Computed values

rev-vdW-DF2 run on BaCdPH in #186 finished: minimum optical phonon frequency ω_min at the Γ point (imaginary modes negative) = 56.58 cm^-1
hybrid DFT (HSE06) run on PbLa2SnO6 in R3 finished: minimum optical phonon frequency ω_min at the Γ point (imaginary modes negative) = 82.69 cm^-1
HSE12s run on InAl5P4As2 in P3m1, on the lattice of InAl5P4Sb2 finished: theoretical bandgap energy = 1.41 eV
DFT (r2SCAN) run on pyrite-type GeN2, (001) biaxial strain, ε = +0.5% finished: average volume per atom = 8.6 A^3/atom
DFT (PBEsol) run on ordered Sn0.5Ge0.5 in #53, uniaxially strained by +1% along [010] (remark: without LO-TO splitting) finished: highest Γ-point phonon frequency = 259 cm^-1
DFT (LDA) run on RbSrCO3F in P-6m2 finished: theoretical minimum direct band gap = 4.106 eV
PBEsol+D3 run on Na2InGaH4 in #38, uniaxially strained by +0.8% along [001] finished: average volume per atom = 15.6 A^3/atom
r2SCAN0 run on BeZnTe2 in #31, uniaxially strained by +1.2% along [001] finished: theoretical bandgap energy = 3.59 eV
DFT (PBEsol) run on Au3Co2NiO6 in C2/m (remark: not the ground state) finished: formation energy from the elements = -0.72 eV per atom
PET-OMAD-S+D3(BJ) (machine-learned potential) run on ScAsSe3 in P21/m finished: polycrystalline shear modulus in the Voigt-Reuss-Hill approximation = 24.03 GPa, aggregate Young's modulus Y (VRH) = 60.84 GPa, νH = 0.266, vL (polycrystal) = 3.763 km/s, transverse acoustic velocity vT in polycrystalline form = 2.124 km/s, Debye temperature derived from elastic moduli = 250.1 K
DFT (r2SCAN) run on ZnCdP4 in Pc finished: average volume per atom = 21.4 A^3/atom
DFT (PBEsol) run on B7AlN4P4 in #156 finished: density of states N(E) averaged over approximately EF ± 0.4 eV = 0.037 states/eV per atom, polycrystalline shear modulus in the Voigt-Reuss-Hill approximation = 136.9 GPa, aggregate Young's modulus Y (VRH) = 335.1 GPa, single-crystal elastic constant C11 = 362.6 GPa, single-crystal elastic constant C12 = 126.6 GPa, single-crystal elastic constant C13 = 71.11 GPa
GAM run on TiAgZnCd in P4mm, on the lattice of TiAgZnIn finished: density of states N(E) averaged over approximately EF ± 0.2 eV = 0.837 states/eV per atom, mean Fermi velocity ⟨vF⟩ = 3.572 10⁵ m/s
r2SCAN+D4 run on InB4P3As2 in Imm2 finished: theoretical minimum direct band gap = 0.421 eV
PET-MAD-S 1.6 (machine-learned potential) run on stannite Cu2CdSnS4 in I-42m (remark: without LO-TO splitting) finished: highest Γ-point phonon frequency = 330 cm^-1
DD-r2SCANH+SOC run on Pb3Bi2Te6 in #166 (remark: doubtful: the gap is so narrow that the bands may be crossed or inverted) finished: theoretical minimum direct band gap = 0.025 eV
PBEsol on HSE06 bands + SOC run on 2H-molybdenum ditelluride in #194, uniaxially strained by -1% along [0001] finished: μn (⊥ stress, avg., 300 K) = 151.1 cm²/(V s), 300 K hole mobility μp, avg. over crystal directions = 84.94 cm²/(V s), 300 K mobility of holes in the loading direction = 51.34 cm²/(V s), average hole mobility perpendicular to the stress at 300 K = 101.7 cm²/(V s)
PET-OMAD-S (machine-learned potential) run on CuCdGaS3 in #8, (001) biaxial strain, ε = -1.5% finished: strain energy = 2.547 meV/atom, half-trace of the in-plane stress tensor (compression negative) = -1.363 GPa
rSCAN run on lithium gallium selenide (LiGaSe2) in #115, at the lattice parameters of LiGaS2 finished: theoretical bandgap energy = 2.28 eV; vs experimental value: unstrained LiGaSe2 (Pna21): band gap = 3.57 eV
AM05 run on Sr2BaIn in #99 (remark: doubtful: it relaxed to a cell whose proportions differ from the given one's by over 8%; without LO-TO splitting) finished: highest Γ-point phonon frequency = 107 cm^-1
TASK run on InGa3Sb2As2 in #156 finished: theoretical bandgap energy = 0.00 eV
DFT (r2SCAN) run on ordered Cd0.5Zn0.5S in #122 finished: average volume per atom = 22.3 A^3/atom
GFN1-xTB (tight binding) run on Al7P5As2 in #160 finished: average volume per atom = 21.5 A^3/atom
hybrid DFT (HSE06) run on Zn3NF3 in #221 finished: theoretical bandgap energy = 2.79 eV
DFT (LDA) run on Ag2CdPbTe4 in #121 finished: density of states N(E) averaged over approximately EF ± 0.2 eV = 0.282 states/eV per atom
DFT (PBEsol) run on CrCdInF6 in #149 finished: minimum optical phonon frequency ω_min at the Γ point (imaginary modes negative) = 54.17 cm^-1
MACE-MPA-0 (machine-learned potential) run on BaCuIn5 in #123 finished: minimum optical phonon frequency ω_min at the Γ point (imaginary modes negative) = -25.13 cm^-1
HSEsol run on V3W2 in #69 finished: density of states N(E) averaged over approximately EF ± 0.4 eV = 0.802 states/eV per atom
hybrid DFT (HSE06) run on Ta4Cr3 in P6/mmm, +1.2% uniaxial strain along [0001] finished: density of states N(E) averaged over approximately EF ± 0.2 eV = 0.545 states/eV per atom, strain energy = 2.243 meV/atom, applied uniaxial stress (σ > 0 for tension) = 3.639 GPa
SevenNet-0 (machine-learned potential) run on NaClF in I4/mmm finished: average volume per atom = 18.6 A^3/atom
hybrid DFT (HSE06) run on copper chromium diselenide (CuCrSe2) in #160, at 5 GPa finished: total magnetic moment per atom = 0.75 μ_B/atom
hybrid DFT (HSE06) run on pyrochlore-type scandium disilicate, at 4 GPa finished: theoretical bandgap energy = 5.76 eV